* VInO2 in R-3m, #166: WC density of states within about 0.2 eV of the Fermi level 0.867 states/eV per atom, mean Fermi velocity 1.845 10⁵ m/s, spin polarisation near the Fermi level 85.01 %, largest spin moment on one atom 1.325 μB
* ε1-Cu3Ge in Pmmn, +1.5% biaxial strain in the (001) plane: r2SCAN+SOC density of states within about 0.2 eV of the Fermi level 0.254 states/eV per atom, mean in-plane stress, positive in tension 2.619 GPa
* BaPt2Cu3 in P6/mmm, #191: PBEsol density of states within about 0.2 eV of the Fermi level 0.336 states/eV per atom, shear modulus (Hill average) 46.22 GPa, Young's modulus (Hill average) 122.6 GPa, elastic constant C11 150.2 GPa, elastic constant C12 81.47 GPa, elastic constant C13 99.30 GPa
* HfCuSn in P4/nmm, #129: PBEsol density of states within about 0.2 eV of the Fermi level 0.405 states/eV per atom, shear modulus (Hill average) 44.81 GPa, Young's modulus (Hill average) 120.5 GPa, elastic constant C11 177.8 GPa, elastic constant C12 95.97 GPa, elastic constant C13 110.4 GPa
* BaCu2Sn2 in C2/m, #12: r2SCAN+SOC density of states within about 0.2 eV of the Fermi level 0.415 states/eV per atom
* CaRu2As2 in I4/mmm: MS-B86bl density of states within about 0.2 eV of the Fermi level 0.287 states/eV per atom
* LaYAgZn in P4mm: TPSS density of states within about 0.2 eV of the Fermi level 1.021 states/eV per atom, mean Fermi velocity 2.591 10⁵ m/s
* MoGeO2 in R-3m: WC (remark: doubtful) density of states within about 0.2 eV of the Fermi level 0.338 states/eV per atom
* layered LiMoO2 in R-3m, at 2 GPa: vdW-DF3-opt1 density of states within about 0.2 eV of the Fermi level 0.243 states/eV per atom, mean Fermi velocity 6.566 10⁵ m/s
* Ti4PdInC2 in P-6m2, #187: PBEsol density of states within about 0.2 eV of the Fermi level 0.684 states/eV per atom, shear modulus (Hill average) 76.12 GPa, Young's modulus (Hill average) 197.0 GPa, elastic constant C11 296.0 GPa, elastic constant C12 97.62 GPa, elastic constant C13 91.67 GPa
* NbNi4 in I4/m, #87: LDA density of states within about 0.2 eV of the Fermi level 1.163 states/eV per atom
* HfIrSn in F-43m, #216: r2SCAN density of states within about 0.2 eV of the Fermi level 1.200 states/eV per atom, mean Fermi velocity 2.848 10⁵ m/s, shear modulus (Hill average) 49.29 GPa, Young's modulus (Hill average) 134.2 GPa, elastic constant C11 237.7 GPa, elastic constant C12 122.0 GPa
* Be5Sc in P6/mmm, #191: HISS density of states within about 0.2 eV of the Fermi level 0.183 states/eV per atom
* LaZnSi in P-6m2, #187: HSE06 density of states within about 0.2 eV of the Fermi level 0.513 states/eV per atom, mean Fermi velocity 4.571 10⁵ m/s
* Heusler ZrRu2Sn, +0.5% biaxial strain in the (001) plane: LDA density of states within about 0.2 eV of the Fermi level 0.120 states/eV per atom
* Nb3Mo3SnGe in R3, #146: PBEsol density of states within about 0.2 eV of the Fermi level 0.403 states/eV per atom
* CaNiPdSi2 in I-4m2: LDA density of states within about 0.2 eV of the Fermi level 0.560 states/eV per atom
* ScVB4 in Immm, #71: LDA density of states within about 0.2 eV of the Fermi level 0.188 states/eV per atom
* Mo6IrPt in P4/mmm, #123: r2SCAN density of states within about 0.2 eV of the Fermi level 0.870 states/eV per atom
* Sn2GeSi in P3m1, #156, +0.75% biaxial strain in the (11-20) plane: r2SCAN density of states within about 0.2 eV of the Fermi level 0.207 states/eV per atom, mean Fermi velocity 4.498 10⁵ m/s, energy relative to the unstrained cell 0.896 meV/atom, mean in-plane stress, positive in tension 0.819 GPa
* Ti5Pt3 in Cmmm: WC density of states within about 0.2 eV of the Fermi level 1.315 states/eV per atom
* Fe2CoGe in P4/mmm, #123, +1% biaxial strain in the (100) plane, other dimensions held: r2SCAN density of states within about 0.2 eV of the Fermi level 0.597 states/eV per atom, mean Fermi velocity 4.468 10⁵ m/s, spin polarisation near the Fermi level -43.75 %, largest spin moment on one atom 2.936 μB, energy relative to the unstrained cell 2.417 meV/atom, mean in-plane stress, positive in tension 3.304 GPa
* Ti2VSi3 in Amm2: LDA density of states within about 0.2 eV of the Fermi level 0.664 states/eV per atom
* Fe3Co4Ge in P4/mmm, #123, at 4 GPa: HLE17 density of states within about 0.2 eV of the Fermi level 0.508 states/eV per atom, spin polarisation near the Fermi level -47.43 %, largest spin moment on one atom 2.985 μB
* Ti2Cr in Cmcm, #63, +1.2% uniaxial strain along [010]: PBEsol density of states within about 0.2 eV of the Fermi level 1.464 states/eV per atom, energy relative to the unstrained cell 1.004 meV/atom, uniaxial stress, positive in tension 1.331 GPa
* Ta2W in C2/m, #12: PBEsol density of states within about 0.2 eV of the Fermi level 0.913 states/eV per atom
* HfTe in P-6m2, #187: AM05 density of states within about 0.2 eV of the Fermi level 0.129 states/eV per atom
* K3NaN4I2 in Cm, #8: PBEsol density of states within about 0.2 eV of the Fermi level 0.615 states/eV per atom, shear modulus (Hill average) 6.53 GPa, Young's modulus (Hill average) 16.84 GPa, Poisson's ratio (Hill average) 0.290, longitudinal speed of sound in a polycrystal 2.792 km/s, transverse speed of sound in a polycrystal 1.517 km/s
* TaTi3Si4 in Pmm2: rSCAN density of states within about 0.2 eV of the Fermi level 0.425 states/eV per atom
* CuPd in P3m1: LDA density of states within about 0.2 eV of the Fermi level 0.559 states/eV per atom, mean Fermi velocity 5.502 10⁵ m/s
* Sc2GeTe in R3m, #160: HSE06 density of states within about 0.2 eV of the Fermi level 0.118 states/eV per atom
* SrAgO2 in P4/mmm, #123: LDA density of states within about 0.2 eV of the Fermi level 0.163 states/eV per atom, mean Fermi velocity 7.889 10⁵ m/s, shear modulus (Hill average) 62.92 GPa, Young's modulus (Hill average) 160.6 GPa, elastic constant C11 324.4 GPa, elastic constant C12 124.1 GPa